First-principles data

ordered In$_{2.5}$Al$_{0.5}$As$_{0.5}$P$_{3.5}$ (R3m) | OFR2 | density of states within about 0.4 eV of the Fermi energy: 0.139 states/eV per atom
ordered Pb$_{3}$CdTe$_{0.5}$S$_{0.5}$Se$_{3}$ (I4mm) | DFT-PBEsol | density of states within about 0.4 eV of the Fermi energy: 0.096 states/eV per atom
PdNi$_{5}$Te$_{6}$Se$_{2}$ (R3m), +2% biaxial strain in the (0001) plane | DFT-PBEsol | density of states within about 0.4 eV of the Fermi energy: 0.619 states/eV per atom | strain energy: 5.563 meV/atom | mean in-plane stress (negative in compression): 2.185 GPa
Hf$_{5}$PbSe$_{8}$ (C2/m), +2% biaxial strain in the (100) plane, other dimensions held | rVV10 | density of states within about 0.4 eV of the Fermi energy: 0.530 states/eV per atom | strain energy: 8.064 meV/atom | mean in-plane stress (negative in compression): 2.493 GPa
VWO4 (Pmc21) | DFT-PBEsol | density of states within about 0.4 eV of the Fermi energy: 0.468 states/eV per atom | electron spin polarization in an energy window around E$_{F}$: 47.07 % | max. atomic spin moment m$_{s}$: 1.281 Bohr magnetons
TiCo$_{6}$Ge$_{6}$ (P6/mmm), -0.75% uniaxial strain along [0001] | optB88-vdW | density of states within about 0.4 eV of the Fermi energy: 0.747 states/eV per atom
La4Bi3Te (P2/c) | r2SCAN+rVV10 | density of states within about 0.4 eV of the Fermi energy: 0.340 states/eV per atom
VMnFeGa (P$\bar{4}$3m) | TPSS (remark: doubtful: the result may owe much to the strain of another method's geometry) | density of states within about 0.4 eV of the Fermi energy: 0.816 states/eV per atom | electron spin polarization in an energy window around E$_{F}$: -51.16 % | max. atomic spin moment m$_{s}$: 2.443 Bohr magnetons
Ag5BiO5 (C2/m), +1.6% biaxial strain in the (001) plane, other dimensions held | DFT-PBEsol | density of states within about 0.4 eV of the Fermi energy: 0.356 states/eV per atom | strain energy: 4.317 meV/atom | mean in-plane stress (negative in compression): 3.256 GPa
CrSnS$_{2}$ (R$\bar{3}$m), spins 120° spiral | HISS | density of states within about 0.4 eV of the Fermi energy: 0.132 states/eV per atom | max. atomic spin moment m$_{s}$: 2.766 Bohr magnetons | magnetic energy difference ΔE vs. the FM-start calculation: -0.904 meV per Cr atom
Ge$_{6}$Si$_{5}$C$_{5}$ (Cm), at 4 GPa | DFT (LDA) | density of states within about 0.4 eV of the Fermi energy: 0.224 states/eV per atom
PdInF$_{6}$ (P2$_{1}$/c) | OFR2 | density of states within about 0.4 eV of the Fermi energy: 0.237 states/eV per atom
Ag12NiIn3 (P4/mmm), +2.4% uniaxial strain along [001] | DFT (LDA) | density of states within about 0.4 eV of the Fermi energy: 0.379 states/eV per atom
MnAs (Pnma) | DFT (LDA) | density of states within about 0.4 eV of the Fermi energy: 0.674 states/eV per atom | electron spin polarization in an energy window around E$_{F}$: -39.77 % | max. atomic spin moment m$_{s}$: 1.583 Bohr magnetons [experiment: MnAs (NiAs type, P63/mmc): ordered moment = 3.4 μB (for Mn)]
Y$_{7}$LuC$_{3}$N (R3m), at 4.5 GPa | BEEF-vdW | density of states within about 0.4 eV of the Fermi energy: 0.761 states/eV per atom
Ta$_{4}$CoNi$_{3}$Si$_{4}$ (Pmm2) | r2SCAN+rVV10 | density of states within about 0.4 eV of the Fermi energy: 0.389 states/eV per atom